Task: estimate the r2SCAN result for TbBi2O4Cl (space group P4/mmm).
Answer: shear modulus G 40.5 GPa, Young's modulus E 103 GPa, transverse contraction ratio 0.28, mass density 8.35 g/cm3, bulk modulus B 69.5 GPa and elastic anisotropy (universal index) 2.0

Task: estimate the r2SCAN result for V$_{2}$NiRh$_{5}$ (space group I4/mmm, tetragonal).
Answer: shear modulus G 152 GPa, Young's modulus E 383 GPa, transverse contraction ratio 0.26, mass density 10.7 g/cm3, bulk modulus B 266 GPa and elastic anisotropy (universal index) 0.43

Task: estimate the r2SCAN result for ordered CdSn$_{0.5}$Si$_{0.5}$P$_{2}$ (space group I$\bar{4}$, tetragonal).
Answer: shear modulus G 36.0 GPa, Young's modulus E 92.8 GPa, transverse contraction ratio 0.29, mass density 4.41 g/cm3, bulk modulus B 72.9 GPa and elastic anisotropy (universal index) 0.69

Q: What does r2SCAN give for Mn$_{3}$NiRh$_{12}$ (space group P4/mmm, tetragonal)?
A: The shear modulus G is 118 GPa, the Young's modulus E is 302 GPa, the transverse contraction ratio is 0.28, the mass density is 11.2 g/cm3, the bulk modulus B is 226 GPa and the elastic anisotropy (universal index) is 0.57.